DFT results

Formula & Symmetry & Method & Density [g/cm³] & Energy above competing phases [meV/atom] & Cohesive energy [eV/atom] & States at Fermi level [per eV per atom] \\
\hline
orthorhombic GaMn₆Nb₃Ge₂ & Immm & r2SCAN & 7.69 & 137 & 4.27 & 0.48 \\